First-principles data

- vacancy-ordered double perovskite Cs2SnCl6 (Fm-3m, cubic): r2SCAN (remark: doubtful) hole eff. mass (directional harmonic avg.) 1.928 m₀
- Ga3Al3P5As (P3m1, trigonal): PBEsol hole eff. mass (directional harmonic avg.) 0.331 m₀, Hill-averaged shear modulus G_H 46.67 GPa, modulus of elasticity (Hill average) 117.9 GPa, elastic stiffness c11 151.6 GPa, elastic stiffness c12 55.28 GPa
- SnPtS4 (C2/m, monoclinic), (001) plane strained biaxially by -1.5%: GLLB-SC hole eff. mass (directional harmonic avg.) 0.602 m₀
- Ga7BN8 (Pm): GLLB-SC hole eff. mass (directional harmonic avg.) 0.566 m₀
- K5TeCl3 (P-62m, hexagonal): revPBE (remark: doubtful) hole eff. mass (directional harmonic avg.) 0.972 m₀
- Li2InGaO4 (P-6m2, hexagonal): AM05 hole eff. mass (directional harmonic avg.) 1.475 m₀
- lonsdaleite (C) (P63/mmc, hexagonal), at a pressure of 8 GPa: GFN1-xTB (tight binding) hole eff. mass (directional harmonic avg.) 0.544 m₀; vs experiment: C (diamond, Fd-3m) at ambient pressure: hole mass 0.75 m_e (300 K, density-of-states)
- Cs2FCl (R-3m, rhombohedral): PBE (remark: doubtful) hole eff. mass (directional harmonic avg.) 2.800 m₀
- HgPSe2S, sheet: PBEsol hole eff. mass (directional harmonic avg.) 0.410 m₀
- ferroelectric orthorhombic HfO2, +1.6% uniaxial strain parallel to [010]: PBE hole eff. mass (directional harmonic avg.) 1.841 m₀
- Cu3VSe2S2 (Cmm2, orthorhombic): GLLB-SC hole eff. mass (directional harmonic avg.) 0.608 m₀
- Al3P2As (P3m1, trigonal), in the unit cell of Ga3P2As: PBE+D3 hole eff. mass (directional harmonic avg.) 0.312 m₀